Relaxed structures from a DFT study of MgCp2 adsorbed on amorphous SiO2 with 4.1 Si-CH3 per nm²

They can include metastable forms and reference structures, such as a clean host or a free molecule. Learned potentials proposed many of the starting structures, and made any amorphous part.

A slab (C16H34MgO54Si29), relaxed in r2SCAN+rVV10 with the first 34 atoms held:
134
Lattice="12.0481 0 0 -0.1842 12.0409 0 0 0 32" pbc="T T F"
H 6.495 8.504 5
H 1.397 2.37 5.221
H 5.891 4.253 5.189
H 11.44 11.547 5.236
O 0.269 11.591 5.618
O 0.771 2.226 5.933
O 8.161 3.645 6.092
H 10.633 4.226 6.212
Si 6.606 3.958 6.436
Si 6.571 8.685 6.449
Si 0.771 0.764 6.654
O 7.192 10.182 6.744
H 2.94 4.14 6.884
Si 9.444 3.98 7.027
O 5.941 2.668 7.147
O 7.549 7.546 7.092
O 5.076 8.57 7.086
O 2.237 0.405 7.21
O 6.488 5.182 7.481
O 9.145 0.083 7.704
O 11.695 0.874 7.784
O 9.067 5.368 7.81
O 3.884 10.753 7.875
O 9.703 2.679 7.951
Si 7.654 6.183 7.968
Si 7.948 10.878 8
Si 3.326 0.06 8.346
Si 10.2 1.178 8.301
Si 4.285 9.267 8.312
O 8.806 9.659 8.647
O 2.967 8.441 8.835
O 6.863 11.426 9.101
O 5.329 9.28 9.562
O 2.308 11.819 9.685
Si 2.994 4.305 8.335
O 2.985 5.9 8.479
O 4.468 1.165 8.659
Si 5.355 2.519 8.665
O 4.363 3.745 8.984
O 1.775 3.631 9.172
O 7.334 6.457 9.528
Si 2.851 7.03 9.594
O 6.513 2.626 9.811
O 10.335 1.088 9.902
Si 9.226 9.488 10.203
O 1.426 6.82 10.344
O 10.704 10.055 10.435
O 11.709 3.273 10.591
O 4.152 7.025 10.578
Si 1.28 3.343 10.69
O 9.049 7.977 10.716
Si 7.106 11.455 10.71
O 9.016 3.142 10.822
Si 10.439 2.334 10.936
Si 4.987 8.393 10.913
Si 7.568 2.41 11.024
Si 7.713 7.087 10.966
Si 2.028 0.324 11.13
O 7.919 0.842 11.062
O 8.206 10.358 11.093
O 1.975 1.957 11.213
O 0.346 11.854 11.368
O 6.429 7.958 11.514
O 1.661 4.598 11.683
O 5.887 11.215 11.744
Si 1.178 6.16 11.812
O 3.97 9.243 11.844
Si 11.454 10.611 11.752
O 8.079 5.992 12.072
O 0.321 9.354 12.197
O 2.808 11.674 12.242
O 10.732 1.768 12.409
O 11.73 6.208 12.449
O 7.042 2.726 12.532
O 1.961 7.211 12.801
Si 3.386 10.31 12.916
O 10.408 11.194 12.864
H 10.403 4.305 13.179
H 8.921 3.442 13.293
Si 1.161 8.553 13.325
Si 5.999 11.191 13.404
Si 10.305 0.652 13.505
Si 8.577 5.838 13.63
H 8.313 10.319 13.683
O 8.739 0.963 13.832
C 9.48 4.234 13.755
H 7.081 9.071 13.796
O 6.194 0.674 13.924
Si 7.336 1.813 13.89
O 2.261 9.601 13.852
O 4.57 10.647 13.938
Si 11.336 6.642 14.013
O 9.743 6.948 14.012
C 7.319 10.102 14.063
O 0.072 8.039 14.399
H 6.301 5.428 14.457
H 6.738 7.124 14.584
C 7.113 6.108 14.718
H 0.321 0.681 14.829
H 9.734 3.955 14.776
H 11.954 4.375 14.868
C 11.304 0.812 15.036
H 4.332 8.054 14.99
H 2.749 0.177 15.229
C -0.066 5.402 15.226
H 7.328 10.179 15.154
H 0.976 5.651 15.44
H 11.17 1.787 15.507
C 7.122 2.745 15.459
H 6.088 3.09 15.533
H 7.777 3.595 15.612
H 11.012 0.047 15.759
H 7.339 5.984 15.778
C 4.185 8.096 16.059
H 11.439 5.451 16.173
C 2.998 0.064 16.273
H 5.156 0.597 16.3
H 7.284 2.039 16.278
H 2.008 7.651 16.279
C 2.96 7.874 16.738
C 4.277 0.288 16.844
H 6.224 8.569 16.834
C 5.18 8.373 17.031
Mg 3.58 10.081 17.115
H 0.881 11.488 17.204
C 1.929 11.725 17.315
C 3.202 8.005 18.13
C 4.179 0.051 18.239
C 4.57 8.314 18.31
C 2.661 11.718 18.529
H 2.467 7.895 18.914
H 4.982 0.142 18.956
H 5.064 8.48 19.256
H 2.27 11.465 19.503
